## NiMnS2 (P6_3/mmc)
r2SCAN+rVV10 results
heat of formation: -0.79 eV atom⁻¹

## CuGa3O6 (P2_1/m)
r²SCAN results
heat of formation: -1.68 eV atom⁻¹

## Cr2Ge3O10 (Cm)
r2SCAN+U+rVV10 results
heat of formation: -1.97 eV atom⁻¹

## Ga3VO6 (R-3)
r2SCAN+U results
heat of formation: -2.24 eV atom⁻¹

## PdPt7 (Fm-3m), no spin
r²SCAN results
heat of formation: -0.01 eV atom⁻¹

## Ni2TaSi (Cmcm)
r²SCAN results
heat of formation: -0.53 eV atom⁻¹

## TlPbOF (P4/nmm)
r2SCAN+rVV10 results
heat of formation: -1.57 eV atom⁻¹

## CsCuFe2Se4 (Pma2)
r²SCAN results
heat of formation: -0.68 eV atom⁻¹

## BiGeNbSe6 (C2/c)
r2SCAN+rVV10 results
heat of formation: -0.51 eV atom⁻¹

## CaYNiF7 (Pca2_1)
r2SCAN+U results
heat of formation: -3.71 eV atom⁻¹

## AuSbTe3 (P-3m1)
r2SCAN+rVV10 results
heat of formation: -0.07 eV atom⁻¹

## Li3Ag2Al5S10 (Pna21)
r2SCANh results
heat of formation: -1.28 eV atom⁻¹

## CaVO2 (R-3m)
r2SCAN+U results
heat of formation: -2.71 eV atom⁻¹

## FeRh2Al3 (P4/mmm)
r²SCAN results
heat of formation: -0.84 eV atom⁻¹

## FeSi3P5 (P6_3/mmc)
r2SCAN+rVV10 results
heat of formation: -0.11 eV atom⁻¹

## ScSBr (Pmmn)
r2SCAN+rVV10 results
heat of formation: -2.11 eV atom⁻¹

## ScZn2Ga (Cmc21)
r²SCAN results
heat of formation: -0.40 eV atom⁻¹

## L21 Mn2TiSi
r²SCAN results
heat of formation: -0.41 eV atom⁻¹

## RhRu2O6 (Pbcn)
r²SCAN results
heat of formation: -1.08 eV atom⁻¹

## NaLiTi2H2F12 (P1)
r2SCAN0 results
heat of formation: -3.18 eV atom⁻¹

## MgPd6Ga8 (R-3)
r²SCAN results
heat of formation: -0.57 eV atom⁻¹

## InAlSnO4 (Pnma)
r2SCAN+rVV10 results
heat of formation: -2.14 eV atom⁻¹

## GaNbO2F4 (Pc), no spin
r2SCAN+U+rVV10 results
heat of formation: -3.02 eV atom⁻¹

## LiSr4CuNi2N4 (Fmmm)
r²SCAN results
heat of formation: -0.63 eV atom⁻¹